Simulation summary

the reaction Mo((CH3)3CN)2(N(CH3)2)2* → Mo((CH3)3CN)(N(CH3)2)2* + (CH3)3CN* on Si-terminated tetragonal MoSi2(112) precovered with 2.4 N(CH3)2 per nm², 1.65 nm² cell / RPBE//rev-vdW-DF2 (remark: the surface itself rearranges; the layer rearranges into a higher form than its reference, and a lower one may exist; the reactant is unbound in this method, so this means little) / transition-state energy relative to the adsorbed reactant: 2.62 eV
reaction AlH3(N(CH3)3)* → AlH3* + N(CH3)3* on Al/Ni-terminated NiAl(110) precovered with 3.0 Me-amd per nm², 1.64 nm² cell, Me-amd: N,N'-dimethylacetamidinate / rev-vdW-DF2 (remark: this method missed its lab check on clean surfaces' barriers; getting through the layer probably has a higher barrier) / transition-state energy relative to the adsorbed reactant: 0.65 eV / transition-state level on the energy profile, with the gas-phase reactant as zero: 0.24 eV
the reaction Mo(CH2CHCH2)Cp(CO)2* → Mo(CH2CHCH2)(CO)2* + (Cp)* on Mo(321) / RPBE//rev-vdW-DF2 (remark: an adsorbate's ring lies on the surface, and has nearly left its metal) / transition-state energy relative to the adsorbed reactant: 0.44 eV
reaction Hf(NH2)(Cp)* → HfCp(NH)* + H* on Hf/N-terminated HfN(100) / rev-vdW-DF2 (remark: this method missed its lab check; the barrier may be too low, as DFT didn't follow the whole path) / transition-state energy relative to the adsorbed reactant: 0.72 eV